Calculated properties

According to DFT-PBEsol, Pt5Ag (100) (Cmmm) (7.9-Å-thick slab) has a surface energy per unit area of 2.02 J/m^2.